Simulation summary

Calculations on W-doped Σ13 (431)[-111] symmetric tilt grain boundary in fcc Cu (energetically preferred site, 0.98 nm² of boundary area per solute atom) with r²SCAN yield a shortest W–Cu interatomic distance involving the solute of 2.54 Å, a QTAIM charge of the W solute of 0.63 e, a μ_Hirshfeld(W solute) of 0.00 Bohr magnetons and a tungsten solute atomic volume from Voronoi analysis of 14.0 Å^3.